ZnTe (F-43m), Pt substituting for Zn, 1 in 16 | GAM (remark: doubtful) | net spin moment of the cell 0.247 μB | largest spin moment on one atom 0.080 μB
spinel ZnGa<sub>2</sub>O<sub>4</sub>, substitutional Rh impurity at the Zn site (Rh<sub>Zn</sub>), 12.5% Rh substitution | r2SCAN | net spin moment of the cell 3 μB | largest spin moment on one atom 2.017 μB
HfTiF6 (Fm-3m), Cl substituting for F, 1 in 24 | HISS | net spin moment of the cell 8 μB | largest spin moment on one atom 1.538 μB
AlBiO4 (Cmmm), neutral Al vacancy, 24-atom cell | r2SCAN | net spin moment of the cell 3 μB | largest spin moment on one atom 0.558 μB
In<sub>2</sub>B<sub>5</sub>N<sub>7</sub> (#8), substitutional Si impurity at the B site (Si<sub>B</sub>) (site 4 of 5), sublattice concentration 1/15 | TM (remark: doubtful) | net spin moment of the cell 0.185 μB | largest spin moment on one atom 0.047 μB
Ca<sub>2</sub>SbAt (#166), neutral vacant At site (Va<sub>At</sub>), 28-atom supercell | WC (remark: doubtful: the moment doesn't fit the electron count, so bands are partly filled on this k-mesh) | net spin moment of the cell 0.750 μB | largest spin moment on one atom 0.008 μB
ZnWO4 (P2/c), Au substituting for Zn, 1 in 4 | r²SCAN+D3(BJ)-ATM | net spin moment of the cell 1 μB | largest spin moment on one atom 0.502 μB
titanite-type CaGe<sub>2</sub>O<sub>5</sub> (#15), substitutional Mg impurity at the Ge site (Mg<sub>Ge</sub>) (4-fold site), 12.5% Mg substitution | r²SCAN+D3(BJ)-ATM | net spin moment of the cell 2 μB | largest spin moment on one atom 0.504 μB
LiNbO3-type ZnSnO<sub>3</sub>, substitutional Ag impurity at the Zn site (Ag<sub>Zn</sub>), sublattice concentration 1/8 | PBEsol | net spin moment of the cell 0.998 μB | largest spin moment on one atom 0.398 μB
CsCOF<sub>3</sub> (#14), neutral vacant F site (Va<sub>F</sub>) (4-fold site), 24-atom supercell | BLYP | net spin moment of the cell 1.001 μB | largest spin moment on one atom 0.308 μB
Nb<sub>2</sub>Pt<sub>3</sub>S<sub>6</sub>Se<sub>4</sub> (#156), substitutional Cr impurity at the Nb site (Cr<sub>Nb</sub>) (next to 6 S), sublattice concentration 1/6 | rVV10 (remark: doubtful) | net spin moment of the cell 1.863 μB
H<sub>4</sub>CoO<sub>2</sub>Br<sub>2</sub> (#12), neutral interstitial O (O<sub>i</sub>), 27-atom supercell | SCAN+rVV10 | net spin moment of the cell 9.001 μB | largest spin moment on one atom 2.649 μB
Sc<sub>5</sub>In<sub>3</sub>N<sub>8</sub> (#42), neutral interstitial N (N<sub>i</sub>), 48-atom supercell | PBEsol | net spin moment of the cell 1 μB | largest spin moment on one atom 0.185 μB
Cs<sub>2</sub>LiBi (#63), substitutional Sn impurity at the Bi site (Sn<sub>Bi</sub>), sublattice concentration 1/8 | LC-ωPBE | net spin moment of the cell 1 μB | largest spin moment on one atom 0.236 μB
Zn<sub>3</sub>S<sub>2</sub>Se (#36), substitutional In impurity at the Zn site (In<sub>Zn</sub>) (site 3 of 3), 8.33% In substitution | EV93 (remark: doubtful) | net spin moment of the cell 0.330 μB | largest spin moment on one atom 0.107 μB
MgO, substitutional Ga impurity at the Mg site (Ga<sub>Mg</sub>), sublattice concentration 1/16 | PBEsol (remark: doubtful: the moment doesn't fit the electron count, so bands are partly filled on this k-mesh) | net spin moment of the cell 0.594 μB | largest spin moment on one atom 0.133 μB